Computed values

Calculations on an antipolar Pbca HfO₂ (010) slab in vacuum (6 cation layers) (indexed with a = 10.0 Å, b = 5.2 Å, c = 5.0 Å, coverage of 2 H₂O per 50 Å² on each surface) with PBEsol on r2SCAN+rVV10 geometries (remark: not checked against measurements) yield an energy above the monoclinic bulk (space group P21/c), with H₂O referenced to the free molecule at 0 K of 149.7 meV per cation and a parent bulk phase energy with the monoclinic (P21/c) bulk set to zero of 42.3 meV per cation.
With LDA on r2SCAN+rVV10 geometries, we obtain for a free-standing (-111) film of 3 cation layers cut from monoclinic (P21/c) Hf0.5Zr0.5O2 (Hf and Zr in alternate planes, with 4 H2O taken up on each face per 44 Å² cell) (remark: not checked against measurements) an energy above the monoclinic bulk (space group P21/c), with H₂O referenced to the free molecule at 0 K of -380.3 meV per cation.
With LDA on r2SCAN+rVV10 geometries, we obtain for a freestanding ZrO₂ membrane with (100) faces and 6 cation layers, derived from the polar oIII polymorph (Pca2_1) (P ∥ c, 1 H₂O(ads) per face, 26 Å² cell) (remark: not checked against measurements) an energy above the monoclinic bulk (space group P21/c), with H₂O referenced to the free molecule at 0 K of 113.0 meV per cation and a parent bulk phase energy with the monoclinic (P21/c) bulk set to zero of 40.1 meV per cation.